Computed values

| Formula | Symmetry | System | Method | Remark | Result |
|---|---|---|---|---|---|
| monoclinic HfO2 | - | tantalum in an interstitial position, spin magnetic moments of 1 and 0 μB in charge states +2 and +1, respectively | DD-r²SCAN | the host also self-traps holes; such values missed their lab check | vertical emission energy for recombination of a valence band hole with the defect in charge state +1 3.89 eV; vertical absorption energy for exciting a valence band electron to the defect at charge +2 5.45 eV |
| beta-Si3N4 | P6_3/m | silicon–nitrogen divacancy, N site in a shell of 3 Si, mean radius 1.73 Å, charge states +2 and +1 with net moments of 3 μB and 2 μB respectively | DD-r²SCAN | the same atoms are lower as another defect; the spin is unsure; such values missed their lab check | vertical emission energy for recombination of a conduction band electron with the defect in charge state +2 5.07 eV; E_abs for electron photoemission to the conduction band from q = +1 (vertical) 6.81 eV; vertical emission energy for recombination of a valence band hole with the defect in charge state +1 0.14 eV; vertical absorption energy for exciting a valence band electron to the defect at charge +2 1.88 eV |
| diamond cubic Si | Fd-3m | complex of substitutional platinum and substitutional gallium, spin magnetic moments of 0 and 1 μB in charge states +1 and 0, respectively | r2SCAN | such energies were too low in their lab check | vertical emission energy for recombination of a conduction band electron with the defect in charge state +1 0.40 eV; E_abs for electron photoemission to the conduction band from q = 0 (vertical) 0.59 eV; vertical emission energy for recombination of a valence band hole with the defect in charge state 0 0.18 eV; vertical absorption energy for exciting a valence band electron to the defect at charge +1 0.37 eV |
| 4H-SiC | P63mc | B on Si's site next to a vacancy of C, on the hexagonal site of C and the quasi-cubic site of Si, net spin 0 μB at charge +1 and 1 μB at charge 0, in a metastable form at charge +1 | HSE06 | such energies were too low in their lab check | vertical emission energy for recombination of a conduction band electron with the defect in charge state +1 0.59 eV; E_abs for electron photoemission to the conduction band from q = 0 (vertical) 1.54 eV; vertical emission energy for recombination of a valence band hole with the defect in charge state 0 1.61 eV; vertical absorption energy for exciting a valence band electron to the defect at charge +1 2.55 eV |